First-principles data

* gaseous PH2(NEt2), name: (diethylamino)phosphine: ωB97M-V without VV10//ωB97X-D3(BJ) (remark: not checked against measurements) isotropic static electronic polarizability 12.9 Å³
* gaseous TeH(vinyl), name: hydrido(vinyl)tellurium: ωB97M-V without VV10//ωB97X-D3(BJ) (remark: not checked against measurements) isotropic static electronic polarizability 10.2 Å³
* gaseous GaCl2(PH3), name: dichloro(phosphine)gallium: ωB97M-V without VV10//ωB97X-D3(BJ) (remark: not checked against measurements) isotropic static electronic polarizability 13.9 Å³
* gaseous Al(tBu), name: (tert-butyl)aluminium: ωB97M-V without VV10//ωB97X-D3(BJ) (remark: not checked against measurements) isotropic static electronic polarizability 14.5 Å³
* gaseous SeHEt, name: ethylhydridoselenium: ωB97M-V without VV10//ωB97X-D3(BJ) (remark: not checked against measurements) isotropic static electronic polarizability 8.38 Å³
* gaseous SF4, name: sulfur tetrafluoride: ωB97M-V without VV10//ωB97X-D3(BJ) (remark: not checked against measurements) isotropic static electronic polarizability 4.27 Å³
* gaseous IrH3, name: iridium trihydride: ωB97M-V without VV10//ωB97X-D3(BJ) (remark: not checked against measurements) isotropic static electronic polarizability 5.72 Å³
* gaseous SnCl2(AsH3), name: (arsine)dichlorotin: ωB97M-V without VV10//ωB97X-D3(BJ) (remark: not checked against measurements) isotropic static electronic polarizability 16.1 Å³
* gaseous IrCp(CO)(N2), name: carbonyl(cyclopentadienyl)(dinitrogen)iridium: ωB97M-V without VV10//ωB97X-D3(BJ) (remark: not checked against measurements) isotropic static electronic polarizability 17.9 Å³
* gaseous IO, name: iodine monoxide: ωB97M-V without VV10//ωB97X-D3(BJ) (remark: not checked against measurements) isotropic static electronic polarizability 5.75 Å³
* gaseous SiF(OMe), name: fluoro(methoxo)silicon: ωB97M-V without VV10//ωB97X-D3(BJ) (remark: not checked against measurements) isotropic static electronic polarizability 6.86 Å³
* gaseous MoF5(NHtBu), name: (tert-butylamido)pentafluoromolybdenum: ωB97M-V without VV10//ωB97X-D3(BJ) (remark: not checked against measurements) isotropic static electronic polarizability 16.3 Å³
* gaseous RhMe(CO)3, name: tricarbonyl(methyl)rhodium: ωB97M-V without VV10//ωB97X-D3(BJ) (remark: not checked against measurements) isotropic static electronic polarizability 14.1 Å³
* gaseous SnH2Me, name: dihydrido(methyl)tin: ωB97M-V without VV10//ωB97X-D3(BJ) (remark: not checked against measurements) isotropic static electronic polarizability 8.95 Å³
* gaseous RuS3, name: ruthenium trisulfide: ωB97M-V without VV10//ωB97X-D3(BJ) (remark: not checked against measurements) isotropic static electronic polarizability 15.8 Å³
* gaseous ZrMeCl, name: chloro(methyl)zirconium: ωB97M-V without VV10//ωB97X-D3(BJ) (remark: not checked against measurements; a ground state's spin is unsure) isotropic static electronic polarizability 15.2 Å³